Calculated properties

When scandium on the silicon sublattice at the C-core 30° Shockley partial dislocation in silicon carbide (F-43m) (Burgers vector 1/6⟨112⟩, line along ⟨110⟩, glide plane (111), core structure: glide set, with its core atoms paired along the line, one defect per 12.3 Å of line) is calculated with r2SCAN meta-GGA (remark: this method missed its lab check in Si), the defect–dislocation binding energy for q = -1, positive for attraction is 1.23 eV and the defect–dislocation binding energy for q = 0, positive for attraction is 1.68 eV.
We ran HSE06 on r²SCAN geometries on Al interstitial at the perfect 60° dislocation in silicon (Fd-3m) (Burgers vector 1/2⟨110⟩, line along ⟨110⟩, glide plane (111), core structure: glide set, with a 5/7 ring and its core atoms paired along the line, one defect per 15.4 Å of line) (remark: the same calculation in r2SCAN missed its lab check) and found that its defect–dislocation binding energy for q = +1, positive for attraction is 1.53 eV.
We ran r2SCAN meta-GGA on sulfur on the phosphorus sublattice at the P-core 30° Shockley partial dislocation in indium(III) phosphide (F-43m) (Burgers vector 1/6⟨112⟩, line along ⟨110⟩, glide plane (111), core structure: glide set, with its core atoms paired along the line, one defect per 16.7 Å of line) (remark: this method missed its lab check in Si; includes the potential of a charged line, which depends on the cell) and found that its Eb to the dislocation (Eb > 0 attractive), EF − E_VBM = 0.49 eV is 0.11 eV and its Eb to the dislocation (Eb > 0 attractive), EF − E_VBM = 0.99 eV is 1.11 eV.
We ran r2SCAN meta-GGA on Be on Ga's site at the perfect screw dislocation in GaAs (F-43m) (Burgers vector 1/2⟨110⟩, line along ⟨110⟩, core structure: glide set, reconstructed with a double period, one defect per 16.0 Å of line) (remark: this method missed its lab check in Si) and found that its Eb to the dislocation (Eb > 0 attractive), EF − E_VBM = 0.14 eV is 0.45 eV and its Eb to the dislocation (Eb > 0 attractive), EF − E_VBM = 0.79 eV is 0.08 eV.
When H interstitial at the 30° Shockley partial dislocation in carbon (Fd-3m) (Burgers vector 1/6⟨112⟩, line along ⟨110⟩, glide plane (111), core structure: glide set, with its core atoms paired along the line, one defect per 10.1 Å of line) is calculated with r2SCAN meta-GGA (remark: this method missed its lab check in Si; the core shifts or is rebuilt, so it depends on the defects' spacing), the Eb to the dislocation (Eb > 0 attractive), EF − E_VBM = 0.07 eV is 2.54 eV and the Eb to the dislocation (Eb > 0 attractive), EF − E_VBM = 4.16 eV is 3.86 eV.